Ba2SrTi3O9 (Amm2) | r²SCAN (remark: doubtful) | hole mass (harmonic mean over directions): 1.216 m_e
KNbO3 (Pm-3m), at 8 GPa | r²SCAN (remark: doubtful) | hole mass (harmonic mean over directions): 1.426 m_e
Na2ZnBr4 (Cmmm), -1% biaxial strain in the (001) plane | MGGAC (remark: doubtful) | hole mass (harmonic mean over directions): 3.837 m_e
carbon bisulfide (CS2) (P42/mnm) | HLE16 (remark: doubtful) | hole mass (harmonic mean over directions): 1.530 m_e
NaIBr6 (P-1) | GGA-PBEsol (remark: doubtful) | hole mass (harmonic mean over directions): 0.472 m_e
LiHg2InSe2S2 (P-4) | GGA-PBEsol | hole mass (harmonic mean over directions): 0.254 m_e
C6H4ClN3 (P-1), at 1.5 GPa | r²SCAN+rVV10 (remark: doubtful) | hole mass (harmonic mean over directions): 3.363 m_e
chalcopyrite silver gallium ditelluride, +0.5% uniaxial strain along [110] | r²SCAN | hole mass (harmonic mean over directions): 0.166 m_e | energy relative to the unstrained cell: 0.107 meV/atom | uniaxial stress, positive in tension: 0.241 GPa
KAgHgS2 (C2/m), -3% biaxial strain in the (010) plane | r²SCAN (remark: doubtful) | hole mass (harmonic mean over directions): 0.306 m_e
argon (Ar) (Fm-3m), at 4 GPa | HSE06+D3 (remark: doubtful) | hole mass (harmonic mean over directions): 1.643 m_e
C28H14O6 (P21/c) | rVV10 | hole mass (harmonic mean over directions): 2.675 m_e
InAl2PSb2 (Cm) | OFR2 | hole mass (harmonic mean over directions): 0.375 m_e